Calculated properties

Crystal  System  Theory  Remark  Total energy gain from adding 2 free H atoms, charge state +2 throughout [eV]  E$_{b}$ relative to 2 free H atoms (positive if bound), E$_{F}$ at midgap of a-HfO$_{2}$ [eV]
an O vacancy with added 2 H near the interface of amorphous HfO2 on amorphous SiO2 (model 2)  0.3 Å into the amorphous HfO2 from interface 1  HSE06  one site in one model; a lower structure may be missing; includes a wider rearrangement of the stack; its depth differs with its charge; not checked against measurements  4.71  4.71